First-principles data

Q: What does MS0 give for V15Fe (Cmmm, orthorhombic) (under 16 GPa)?
A: The average DOS within approximately ±0.4 eV of the Fermi level is 1.326 states/eV per atom.

Task: estimate the PET-OMat-S (machine-learned potential) result for CrRuIrGa (R3m) (-2% uniaxial strain along [1-100]).
Answer: strain energy E_s 5.466 meV atom⁻¹ and uniaxial tensile stress (negative in compression) -6.369 GPa

Task: estimate the DFT (PBEsol) result for Ba2MnPtN (P4/mmm, tetragonal) (under 4 GPa).
Answer: mean atomic volume 21.8 Å3/atom

Q: What does rev-vdW-DF2 give for TiZr2S5Se (Cm, monoclinic) ((001) biaxial strain, ε = -2.25%)?
A: The mean atomic volume is 21.1 Å3/atom.